DFT results

Task: estimate the RPBE//rev-vdW-DF2 result for Rh(C2H4)2(acetylacetonate) adsorbed on the Rh(111) surface pre-covered by 15.9 Zn atoms per nm² (1.57 nm² cell, acac: acetylacetonate) (remark: the same calculation in rev-vdW-DF2 missed its lab check on clean surfaces; it may split as it lands; it binds differently on the clean surface).
Answer: shift in adsorption energy vs. the clean surface (positive if weaker) -0.01 eV

Q: What does rev-vdW-DF2 give for CH2CH2OH adsorbed on Ru(0001) precovered with 3.1 Me-amd per nm² (1.59 nm² cell, Me-amd: N,N'-dimethylacetamidinate) (remark: this method missed its lab check on clean surfaces; the clean surface's cell may differ in width)?
A: The shift in adsorption energy vs. the clean surface (positive if weaker) is 1.09 eV.

Q: What does rev-vdW-DF2 give for N2H4 on acac-precovered Mo(321) (1.8 acac/nm²) (1.67 nm² cell, acac: acetylacetonate) (remark: this method missed its lab check on clean surfaces; the layer has a lower arrangement that the search missed; the clean surface's cell may differ in width)?
A: The shift in adsorption energy vs. the clean surface (positive if weaker) is 0.12 eV.

Task: estimate the r2SCAN+rVV10//rev-vdW-DF2 result for O2 adsorbate on Ir(111) predosed with 1.9 hfac per square nanometre (1.61 nm² cell, hfac: hexafluoroacetylacetonate) (remark: the same calculation in rev-vdW-DF2 missed its lab check on clean surfaces; the clean surface's cell may differ in width).
Answer: shift in adsorption energy vs. the clean surface (positive if weaker) 0.18 eV